DFT-r2SCAN gives Ba6Gd2W3O18 in R-3m a tungsten 5d occupation number per atom of 3.1, an occupied W 5d band centre relative to the VBM of -4.06 eV, an oxygen 2p occupation number per atom of 5.0 and an occupied O 2p band centre relative to the VBM of -2.06 eV.

DFT-r2SCAN gives U2Co3Si5 in Ibam a silicon 3p occupation number per atom of 2.7 and a centre of gravity of the occupied Si 3p states with respect to the Fermi energy of -3.93 eV.

DFT-r2SCAN gives Sc5Rh2In4 in Pbam a scandium 3d occupation number per atom of 1.8, a centre of gravity of the occupied Sc 3d states with respect to the Fermi energy of -1.86 eV, a rhodium 4d occupation number per atom of 8.4, a centre of gravity of the occupied Rh 4d states with respect to the Fermi energy of -2.63 eV, an indium 5s occupation number per atom of 1.2 and a centre of gravity of the occupied In 5s states with respect to the Fermi energy of -5.91 eV.

DFT-r2SCAN gives Sc7Cu2Te2 in Imm2 a tellurium 5p occupation number per atom of 4.6 and a centre of gravity of the occupied Te 5p states with respect to the Fermi energy of -4.37 eV.